Relaxed structures from a DFT study of an O vacancy near the interface of Al2O3 on Si(001)

They can include metastable forms and reference structures, such as a clean host or a free molecule. Learned potentials proposed many of the starting structures, and made any amorphous part.

A reaction's end (Al54H5O92Si104, charge +1), relaxed in r2SCAN:
255
Lattice="10.8885 0 0 0 10.8885 0 0.0498 0.3116 31.9149" pbc="T T T"
O 4.047 7.083 0.094
Si 0.25 5.291 0.513
Si 5.115 5.912 0.532
Si 6.006 10.428 0.49
Si 8.369 2.567 0.555
Si 7.738 8.761 0.629
Si 10.697 0.421 0.692
Si 2.572 3.193 0.679
Si 3.053 8.247 0.697
Si 6.866 1.331 1.845
Si 1.39 6.959 1.795
Si 6.813 6.969 1.831
Si 1.438 1.551 1.943
Si 9.578 4.158 1.863
Si 9.491 9.684 1.887
Si 4.107 4.339 1.98
Si 4.313 9.675 1.989
Si 5.518 2.837 3.149
Si 2.848 0.157 3.223
Si 8.217 5.587 3.151
Si 0.041 8.307 3.167
Si 8.209 0.132 3.349
Si 0.016 2.853 3.314
Si 2.712 5.661 3.305
Si 5.547 8.267 3.363
Si 6.865 4.217 4.535
Si 1.423 9.675 4.541
Si 4.16 1.537 4.594
Si 1.388 4.248 4.637
Si 9.565 6.953 4.556
Si 9.572 1.5 4.676
Si 4.112 6.96 4.666
Si 6.882 9.639 4.703
Si 5.5 5.562 5.94
Si 0.079 0.126 5.957
Si 5.495 0.159 5.985
Si 2.776 2.878 5.96
Si 8.201 2.892 5.972
Si 0.027 5.613 5.968
Si 2.755 8.341 5.973
Si 8.252 8.281 6.006
Si 1.42 1.503 7.325
Si 6.857 1.521 7.347
Si 4.14 4.23 7.317
Si 9.566 4.247 7.335
Si 6.854 6.922 7.329
Si 1.405 6.97 7.332
Si 4.117 9.687 7.339
Si 9.614 9.668 7.332
Si 2.763 0.148 8.705
Si 8.244 0.146 8.681
Si 0.043 2.866 8.679
Si 5.485 2.886 8.691
Si 2.786 5.598 8.672
Si 8.215 5.59 8.709
Si 0.064 8.329 8.704
Si 5.491 8.308 8.677
Si 4.13 1.517 10.035
Si 1.414 4.236 10.023
Si 9.575 6.984 10.044
Si 6.873 9.668 10.029
Si 9.579 1.51 10.077
Si 6.854 4.229 10.062
Si 4.144 6.945 10.061
Si 1.402 9.683 10.085
Si 5.533 0.18 11.359
Si 2.757 2.86 11.385
Si 8.182 2.855 11.432
Si 0.053 5.616 11.362
Si 5.542 5.613 11.436
Si 2.771 8.305 11.412
Si 8.216 8.32 11.429
Si 0.038 0.149 11.467
Si 4.175 4.184 12.703
Si 9.544 4.29 12.696
Si 4.19 9.698 12.671
Si 1.412 1.532 12.805
Si 6.839 1.482 12.838
Si 1.391 6.943 12.768
Si 6.908 6.964 12.849
Si 9.521 9.691 12.835
Si 2.832 5.539 14.005
Si 10.842 2.947 14.053
Si 10.88 8.29 14.139
Si 5.534 8.425 14.094
Si 2.871 11.016 14.062
Si 5.465 2.86 14.177
Si 8.276 5.56 14.22
Si 8.156 0.144 14.28
Si 1.439 4.215 15.347
Si 4.167 6.979 15.269
Si 1.44 9.685 15.341
Si 9.509 1.652 15.528
Si 4.111 1.489 15.588
Si 6.853 4.171 15.558
Si 9.599 6.955 15.645
Si 6.762 9.678 15.718
Si 0.502 0.631 16.395
Si 2.164 2.334 16.57
Si 5.697 5.88 16.638
Si 2.672 8.163 16.59
Si 0.515 5.843 16.718
Si 7.971 8.075 16.994
Si 5.593 0.423 17.117
Si 7.981 2.693 17.079
O 1.585 7.035 17.149
O 6.868 6.871 17.291
O 6.982 1.35 17.561
H 0.208 0.383 17.842
H 4.897 5.348 17.76
O 3.515 8.815 17.807
O 2.114 2.443 18.246
O 0.388 5.101 18.183
O 8.532 8.718 18.365
O 8.361 3.274 18.524
O 5.183 0.362 18.768
Al 0.923 3.692 19.237
Al 1.566 0.942 19.259
Al 7.006 0.837 19.447
Al 3.82 8.23 19.388
O 1.283 10.123 19.428
O 5.489 7.623 19.547
O 8.773 0.508 19.698
O 0.278 2.103 19.726
O 2.323 4.7 19.739
Al 1.061 6.126 19.737
O 5.308 4.756 19.838
O 7.926 5.542 19.904
Al 8.543 9.483 19.933
Al 6.275 6.137 20.029
O 2.313 7.462 19.972
Al 7.68 3.729 20.177
H 10.711 10.215 20.169
O 6.589 2.285 20.324
O 6.872 10.07 20.331
Al 1.041 8.679 20.44
Al 4.389 11.085 20.438
O 2.845 1.059 20.503
O 10.84 4.859 20.513
Al 3.82 4.456 20.603
Al 9.786 1.586 20.677
Al 9.309 6.405 20.708
O 4.235 9.368 20.691
O 10.203 9.562 20.738
Al 5.95 8.655 21.016
O 8.23 8.021 21.084
O 9.074 3.095 21.235
O 4.078 3.036 21.637
O 6.094 6.699 21.757
O 5.245 0.708 21.904
O 10.599 0.839 22.043
Al 2.66 2.002 22.01
O 3.416 5.541 22.032
Al 5.821 2.495 22.071
O 6.916 4.046 22.065
O 1.43 3.308 22.172
Al 10.524 4.342 22.204
O 1.384 9.217 22.163
O 9.094 5.603 22.326
Al 10.613 9.986 22.611
O 6.224 9.125 22.749
Al 4.684 6.471 22.774
O 7.381 1.643 22.905
Al 8.224 8.377 22.87
Al 6.685 10.913 22.883
Al 8.322 3.101 23.01
Al 2.19 4.691 22.984
Al 7.267 5.536 23.127
O 0.729 5.621 23.08
O 10.025 8.288 23.184
O 8.392 10.171 23.193
O 3.997 7.952 23.304
O 2.07 1.041 23.351
O 10.078 3.079 23.511
Al 2.458 8.765 23.455
Al 0.308 1.662 23.664
O 5.309 2.716 23.953
O 5.507 5.536 23.976
Al 10.914 6.978 23.992
O 7.654 7.125 23.97
O 7.95 4.301 24.349
Al 5.006 9.198 24.282
O 10.68 10.819 24.291
O 2.977 4.046 24.389
O 5.806 10.828 24.509
O 1.474 7.864 24.616
O 3.261 9.878 24.601
Al 4.739 4.179 24.698
Al 9.043 10.486 24.846
Al 2.219 0.468 25.113
Al 5.121 1.42 25.093
O 1.032 1.997 25.406
O 10.236 6.146 25.381
Al 8.86 5.041 25.626
O 3.488 1.597 25.712
Al 7.372 7.657 25.664
O 5.688 8.277 25.654
O 8.499 9.049 25.694
Al 2.301 3.165 25.886
O 8.537 0.634 26.175
Al 1.956 8.388 26.28
O 1.479 10.188 26.42
O 4.456 4.329 26.472
O 1.837 4.929 26.485
O 7.698 6.075 26.454
O 5.889 2.033 26.569
O 9.869 4.202 26.83
O 3.447 7.426 26.779
Al 0.271 5.704 26.938
Al 3.362 5.683 27.08
Al 7.352 1.371 27.199
O 0.766 7.483 27.22
Al 5.169 8.094 27.432
Al 8.209 9.731 27.381
Al 4.707 2.851 27.677
O 7.241 8.262 27.684
Al 0.415 10.848 27.721
O 2.707 2.903 27.763
O 9.935 9.703 27.924
Al 9.674 2.956 28.019
O 7.961 2.635 28.204
Al 7.598 6.561 28.187
O 7.042 10.87 28.212
O 10.604 1.489 28.347
O 5.636 6.524 28.265
O 4.67 9.418 28.377
O 9.42 6.856 28.536
Al 10.608 8.115 28.511
O 0.524 5.191 28.69
O 4.416 1.336 28.756
O 3.299 5.268 28.863
O 1.791 10.914 28.918
Al 2.688 1.52 28.956
O 5.582 3.764 28.952
Al 1.902 4.172 28.989
Al 5.441 10.742 29.126
O 7.949 5.198 29.303
Al 4.989 5.386 29.43
Al 7.259 3.619 29.549
Al 9.803 5.382 29.632
O 9.916 3.495 29.7
O 1.639 2.642 29.934
O 0.54 8.573 29.899
Al 10.833 2.037 30.204
Al 1.398 9.925 30.377
O 5.705 10.924 30.835
O 0.39 0.399 31.039
O 5.535 5.535 31.036
O 7.533 3.14 31.162
O 10.299 6.014 31.16
H 8.21 8.701 31.157
H 3.454 2.892 31.518
O 2.648 9.598 31.465
O 9.783 1.962 31.884
O 1.521 4.563 31.903

A reaction's end (Al54H5O92Si104, charge +1), relaxed in HSE06:
255
Lattice="10.8885 0 0 0 10.8885 0 0.0498 0.3116 31.9149" pbc="T T T"
O 1.448 4.236 0.047
O 4.023 7.07 0.12
Si 0.231 5.28 0.542
Si 5.097 5.904 0.54
Si 5.996 10.42 0.501
Si 8.355 2.566 0.555
Si 10.682 0.434 0.699
Si 2.55 3.178 0.716
Si 3.03 8.232 0.714
Si 7.724 8.755 0.656
Si 6.86 1.321 1.85
Si 1.378 6.944 1.819
Si 6.795 6.96 1.846
Si 9.558 4.146 1.883
Si 9.484 9.684 1.897
Si 1.419 1.541 1.976
Si 4.102 4.326 1.993
Si 4.3 9.662 1.995
Si 2.839 0.141 3.236
Si 5.514 2.823 3.157
Si 8.201 5.577 3.164
Si 0.031 8.3 3.179
Si 10.888 2.844 3.335
Si 2.707 5.646 3.319
Si 8.203 0.124 3.356
Si 5.534 8.256 3.372
Si 6.86 4.198 4.545
Si 4.158 1.519 4.599
Si 1.385 4.231 4.646
Si 9.559 6.939 4.562
Si 1.421 9.655 4.553
Si 9.565 1.483 4.691
Si 4.108 6.942 4.677
Si 6.879 9.624 4.705
Si 5.499 5.542 5.946
Si 0.078 0.107 5.962
Si 5.494 0.141 5.988
Si 2.776 2.857 5.962
Si 8.197 2.874 5.982
Si 0.025 5.597 5.972
Si 2.753 8.319 5.982
Si 8.25 8.265 6.008
Si 1.426 1.478 7.324
Si 4.144 4.203 7.317
Si 9.571 4.224 7.337
Si 1.408 6.942 7.339
Si 6.858 6.9 7.328
Si 9.618 9.644 7.334
Si 4.123 9.663 7.34
Si 6.86 1.497 7.352
Si 2.769 0.12 8.701
Si 8.251 0.121 8.681
Si 0.051 2.84 8.674
Si 5.489 2.86 8.692
Si 2.794 5.565 8.672
Si 8.221 5.568 8.705
Si 0.067 8.303 8.705
Si 5.5 8.284 8.675
Si 4.141 1.479 10.03
Si 1.428 4.197 10.021
Si 4.157 6.913 10.05
Si 9.583 6.954 10.042
Si 6.887 9.638 10.028
Si 9.597 1.479 10.07
Si 6.864 4.204 10.055
Si 1.414 9.651 10.08
Si 0.072 5.586 11.348
Si 5.546 0.146 11.355
Si 2.768 2.81 11.381
Si 8.2 2.828 11.412
Si 5.556 5.589 11.428
Si 2.787 8.268 11.396
Si 8.229 8.289 11.429
Si 0.052 0.112 11.462
Si 4.189 4.145 12.674
Si 9.566 4.259 12.673
Si 4.213 9.643 12.659
Si 1.437 1.47 12.81
Si 6.867 1.454 12.813
Si 1.409 6.91 12.753
Si 9.541 9.655 12.834
Si 6.923 6.936 12.85
Si 10.856 2.899 14.021
Si 2.851 5.499 13.973
Si 5.503 2.844 14.136
Si 0.023 8.254 14.136
Si 5.547 8.389 14.108
Si 2.893 10.927 14.066
Si 8.311 5.534 14.198
Si 8.172 11.001 14.26
Si 1.45 4.173 15.301
Si 4.19 6.904 15.258
Si 1.48 9.595 15.387
Si 4.18 1.431 15.512
Si 9.539 1.61 15.497
Si 6.892 4.155 15.521
Si 9.619 6.932 15.64
Si 6.789 9.664 15.717
Si 0.526 0.576 16.372
Si 2.221 2.255 16.428
Si 5.756 5.856 16.636
Si 2.701 8.024 16.629
Si 0.498 5.761 16.71
Si 8.024 2.683 17.027
Si 8.007 8.08 17.007
Si 5.644 0.432 17.111
O 1.636 6.868 17.242
O 6.887 6.894 17.272
O 7.033 1.353 17.53
H 0.235 0.405 17.832
H 4.999 5.283 17.763
O 3.612 8.622 17.802
O 2.272 2.407 18.118
O 0.309 4.991 18.176
O 8.404 3.31 18.447
O 8.583 8.728 18.362
O 5.219 0.415 18.749
Al 1.172 3.614 18.919
Al 1.66 0.959 19.213
O 1.653 10.148 19.238
H 0.1 7.646 19.294
Al 7.083 0.875 19.436
Al 3.775 8.285 19.471
O 0.396 2.186 19.625
Al 1.082 6.263 19.565
O 8.857 0.6 19.65
O 2.22 4.763 19.726
O 5.454 7.641 19.686
O 5.112 4.843 19.821
O 7.814 5.529 19.904
Al 8.719 9.557 19.913
Al 7.767 3.724 20.109
Al 6.167 6.114 20.144
O 2.282 7.545 20.09
O 6.64 2.346 20.275
Al 1.039 8.944 20.319
O 7.003 10.117 20.278
Al 4.389 0.32 20.407
O 2.858 1.196 20.505
Al 9.9 1.655 20.607
Al 3.701 4.537 20.679
O 10.679 5.676 20.689
O 4.279 9.5 20.658
O 10.269 9.505 20.761
Al 9.037 6.379 20.875
Al 5.98 8.816 20.951
O 9.218 3.232 21.128
O 8.222 7.997 21.101
O 4.057 3.113 21.673
O 5.313 0.775 21.842
O 6.115 6.579 21.871
O 10.617 0.91 22.009
Al 2.591 2.142 21.993
O 1.392 3.508 22.04
Al 5.839 2.547 22.059
O 6.917 4.042 22.082
O 3.348 5.623 22.093
O 1.415 9.303 22.132
Al 10.503 4.493 22.17
O 8.94 5.559 22.441
Al 10.614 10.007 22.499
O 6.225 9.17 22.697
Al 4.661 6.509 22.827
O 7.431 1.697 22.875
Al 8.201 8.402 22.892
Al 6.713 10.974 22.869
Al 8.331 3.19 23.013
Al 2.121 4.781 23.04
Al 7.171 5.543 23.197
O 0.66 5.673 23.194
O 10.004 8.31 23.214
O 8.372 10.195 23.197
O 2.023 1.204 23.344
O 3.994 8.013 23.309
Al 2.442 8.823 23.435
O 10.085 3.149 23.471
Al 0.244 1.686 23.662
O 5.292 2.728 23.949
O 7.6 7.166 24.002
O 5.43 5.552 24.051
Al 10.889 7.054 24.075
O 10.671 10.846 24.241
Al 4.995 9.253 24.262
O 2.914 4.049 24.395
O 7.896 4.299 24.415
O 3.244 9.973 24.539
O 5.8 10.871 24.47
O 1.478 7.926 24.629
Al 4.678 4.163 24.706
Al 9.056 10.485 24.83
Al 2.177 0.518 25.087
Al 5.091 1.437 25.086
O 0.984 2.005 25.438
O 10.2 6.204 25.444
O 3.458 1.63 25.701
Al 8.831 5.076 25.651
Al 7.349 7.699 25.689
O 5.666 8.349 25.661
O 8.507 9.062 25.695
Al 2.265 3.171 25.901
O 8.518 0.62 26.176
Al 1.944 8.415 26.301
O 1.477 10.214 26.42
O 4.413 4.328 26.477
O 1.81 4.939 26.52
O 7.67 6.11 26.473
O 5.86 2.03 26.57
O 9.852 4.231 26.846
O 3.435 7.443 26.787
Al 0.243 5.729 26.971
Al 3.343 5.698 27.085
Al 7.337 1.387 27.191
O 0.763 7.508 27.245
Al 5.156 8.125 27.437
Al 8.207 9.77 27.364
Al 4.692 2.863 27.682
O 7.237 8.295 27.677
Al 0.412 10.873 27.725
O 2.69 2.905 27.768
O 9.931 9.73 27.92
Al 9.663 2.977 28.025
O 7.95 2.653 28.193
Al 7.588 6.592 28.197
O 7.035 10.896 28.217
O 5.63 6.561 28.282
O 10.598 1.512 28.356
O 4.665 9.441 28.392
Al 10.589 8.146 28.519
O 9.412 6.877 28.555
O 0.509 5.208 28.712
O 4.404 1.358 28.777
O 5.581 3.784 28.945
O 3.293 5.277 28.862
O 1.78 10.932 28.932
Al 2.676 1.538 28.969
Al 1.892 4.184 28.962
Al 5.439 10.763 29.137
O 7.94 5.221 29.31
Al 4.984 5.403 29.427
Al 7.258 3.637 29.547
Al 9.792 5.398 29.649
O 9.897 3.507 29.706
O 1.631 2.67 29.935
O 0.501 8.611 29.911
Al 10.829 2.057 30.205
Al 1.383 9.942 30.39
O 5.703 10.922 30.848
O 5.51 5.54 31.04
O 0.393 0.428 31.054
O 7.525 3.152 31.163
O 10.29 6.003 31.186
H 8.202 8.689 31.191
O 2.611 9.58 31.49
H 3.412 2.864 31.551
O 9.772 1.97 31.893

A reaction's end (Al54H5O92Si104, charge +1), relaxed in HSE06:
255
Lattice="10.8885 0 0 0 10.8885 0 0.0498 0.3116 31.9149" pbc="T T T"
O 1.434 4.221 0.062
O 4.008 7.068 0.125
Si 0.223 5.275 0.543
Si 5.088 5.905 0.539
Si 5.982 10.413 0.509
Si 8.355 2.563 0.556
Si 10.676 0.431 0.692
Si 2.538 3.167 0.729
Si 3.017 8.229 0.726
Si 7.71 8.75 0.666
Si 6.849 1.32 1.849
Si 1.363 6.94 1.826
Si 9.544 4.148 1.886
Si 6.777 6.958 1.858
Si 9.473 9.684 1.897
Si 1.403 1.533 1.987
Si 4.092 4.324 1.994
Si 4.285 9.659 2.007
Si 2.819 0.134 3.249
Si 5.498 2.819 3.161
Si 8.181 5.572 3.173
Si 0.012 8.296 3.184
Si 10.868 2.841 3.34
Si 2.692 5.64 3.322
Si 8.186 0.121 3.358
Si 5.515 8.252 3.385
Si 4.138 1.518 4.607
Si 6.837 4.195 4.555
Si 9.536 6.938 4.569
Si 1.396 9.651 4.565
Si 9.542 1.482 4.698
Si 1.365 4.229 4.652
Si 4.084 6.94 4.687
Si 6.86 9.625 4.713
Si 0.05 0.105 5.973
Si 5.47 0.139 5.996
Si 2.751 2.855 5.972
Si 8.171 2.87 5.992
Si 5.472 5.539 5.957
Si 10.89 5.594 5.977
Si 2.724 8.313 5.995
Si 8.224 8.264 6.018
Si 1.397 1.478 7.336
Si 4.114 4.204 7.331
Si 9.544 4.224 7.345
Si 6.828 6.901 7.339
Si 9.586 9.645 7.347
Si 4.095 9.662 7.347
Si 6.83 1.497 7.363
Si 1.373 6.94 7.352
Si 2.738 0.117 8.71
Si 8.215 0.119 8.697
Si 0.018 2.838 8.689
Si 5.456 2.858 8.704
Si 2.756 5.564 8.687
Si 8.192 5.567 8.712
Si 0.032 8.301 8.719
Si 5.465 8.284 8.688
Si 4.107 1.477 10.043
Si 1.391 4.195 10.04
Si 6.844 9.642 10.047
Si 9.559 1.478 10.086
Si 6.833 4.205 10.062
Si 4.113 6.92 10.064
Si 9.54 6.957 10.057
Si 1.38 9.651 10.091
Si 5.502 0.146 11.382
Si 2.729 2.799 11.397
Si 8.158 2.826 11.428
Si 0.031 5.59 11.361
Si 5.516 5.589 11.425
Si 2.748 8.279 11.421
Si 8.179 8.291 11.448
Si 10.905 10.997 11.474
Si 4.163 4.137 12.671
Si 9.526 4.258 12.683
Si 4.157 9.663 12.702
Si 1.397 1.458 12.832
Si 6.822 1.456 12.839
Si 1.367 6.915 12.77
Si 9.503 9.654 12.845
Si 6.848 6.947 12.861
Si 10.828 2.901 14.025
Si 2.827 5.495 13.957
Si 5.476 8.396 14.15
Si 2.835 10.931 14.134
Si 5.444 2.838 14.164
Si 8.235 5.532 14.178
Si 10.866 8.26 14.161
Si 8.145 11.007 14.274
Si 1.448 4.166 15.281
Si 4.1 6.905 15.291
Si 9.518 1.618 15.505
Si 6.833 4.17 15.526
Si 1.41 9.594 15.458
Si 4.101 1.469 15.58
Si 9.522 6.924 15.615
Si 6.754 9.68 15.734
Si 0.482 0.598 16.45
Si 2.16 2.321 16.568
Si 0.378 5.702 16.628
Si 5.687 5.864 16.646
Si 2.55 7.935 16.689
Si 8.007 2.717 17.014
Si 7.951 8.079 17.024
Si 5.629 0.474 17.112
O 1.439 6.796 17.281
O 6.823 6.896 17.3
O 7.013 1.414 17.55
H 4.928 5.277 17.762
H 0.127 0.398 17.884
O 10.865 4.59 17.904
O 3.493 8.5 17.85
H 9.907 4.347 18.078
O 2.195 2.519 18.236
O 8.478 3.408 18.408
O 8.559 8.717 18.373
O 5.217 0.41 18.747
Al 1.687 1.023 19.253
Al 1.003 3.718 19.263
O 1.657 10.204 19.256
Al 7.067 0.876 19.433
Al 3.749 8.265 19.514
O 8.835 0.581 19.629
O 2.316 4.9 19.629
O 0.369 2.111 19.72
O 5.436 7.628 19.674
O 5.264 4.807 19.805
O 7.918 5.578 19.872
Al 8.703 9.572 19.919
Al 6.26 6.142 20.084
Al 1.022 6.274 20.075
Al 7.766 3.768 20.155
O 2.174 7.655 20.169
O 6.655 2.355 20.254
O 6.969 10.142 20.286
Al 4.425 0.28 20.415
O 0.045 4.776 20.427
Al 1.076 9.105 20.447
O 2.914 1.173 20.531
Al 3.788 4.533 20.578
Al 9.876 1.569 20.651
Al 9.233 6.557 20.695
O 4.295 9.467 20.69
O 10.273 9.567 20.768
Al 6.038 8.765 20.963
O 8.161 8.085 21.077
O 9.139 3.102 21.185
O 4.125 3.129 21.631
O 6.17 6.61 21.825
O 5.315 0.781 21.857
Al 2.719 2.087 22.039
Al 5.87 2.554 22.035
O 6.973 4.061 22.031
O 3.415 5.618 22.013
O 10.607 0.897 22.076
O 1.508 3.396 22.106
Al 10.54 4.371 22.13
O 1.426 9.398 22.206
O 9.115 5.624 22.256
Al 10.588 10.022 22.562
O 6.25 9.166 22.718
Al 4.714 6.505 22.785
O 7.42 1.69 22.888
Al 8.226 8.418 22.871
Al 6.717 10.965 22.871
Al 8.372 3.14 22.974
Al 2.207 4.751 22.98
O 0.748 5.695 22.981
Al 7.271 5.568 23.092
O 10.027 8.318 23.196
O 8.405 10.207 23.199
O 4.02 8 23.282
O 2.095 1.135 23.366
Al 2.477 8.821 23.449
O 10.136 3.139 23.473
Al 0.314 1.677 23.674
O 5.322 2.744 23.939
O 5.501 5.557 24
Al 0.043 7.013 23.965
O 7.676 7.147 23.961
O 7.986 4.338 24.309
Al 5.025 9.235 24.263
O 10.689 10.851 24.294
O 2.973 4.091 24.386
O 5.815 10.865 24.476
O 1.502 7.885 24.592
O 3.281 9.918 24.6
Al 4.739 4.194 24.692
Al 9.069 10.489 24.848
Al 2.229 0.5 25.111
Al 5.137 1.45 25.079
O 10.291 6.136 25.345
O 1.043 2.016 25.426
Al 8.889 5.066 25.594
Al 7.387 7.676 25.65
O 5.705 8.313 25.638
O 3.506 1.63 25.699
O 8.52 9.052 25.686
Al 2.328 3.177 25.883
O 8.526 0.609 26.19
Al 1.97 8.402 26.265
O 7.736 6.099 26.436
O 1.502 10.203 26.425
O 4.461 4.329 26.465
O 1.859 4.925 26.518
O 5.9 2.034 26.568
O 9.876 4.222 26.817
O 3.462 7.438 26.766
Al 0.286 5.712 26.927
Al 3.392 5.698 27.077
Al 7.357 1.373 27.213
O 0.775 7.493 27.2
Al 5.193 8.111 27.419
Al 8.22 9.753 27.363
Al 4.722 2.855 27.676
O 7.253 8.275 27.666
Al 0.433 10.862 27.725
O 2.737 2.902 27.759
O 9.949 9.72 27.905
Al 9.688 2.977 28.011
O 7.977 2.645 28.196
O 5.652 6.531 28.244
Al 7.62 6.574 28.167
O 7.054 10.878 28.231
O 10.62 1.508 28.342
O 4.694 9.421 28.38
O 9.433 6.874 28.539
Al 10.617 8.133 28.487
O 0.528 5.203 28.682
O 4.431 1.345 28.769
O 5.603 3.776 28.946
Al 1.917 4.184 28.928
O 3.319 5.277 28.852
O 1.801 10.938 28.933
Al 2.705 1.539 28.963
Al 5.452 10.744 29.139
O 7.963 5.214 29.29
Al 5.008 5.398 29.418
Al 7.282 3.632 29.542
Al 9.817 5.398 29.63
O 9.919 3.507 29.693
O 1.651 2.677 29.914
O 0.541 8.607 29.87
Al 10.85 2.059 30.194
Al 1.394 9.944 30.383
O 5.691 10.905 30.854
O 0.395 0.427 31.047
O 5.517 5.558 31.035
O 7.533 3.157 31.16
O 10.304 6 31.172
H 8.182 8.679 31.201
O 2.601 9.582 31.506
H 3.394 2.84 31.567
O 9.774 1.972 31.889
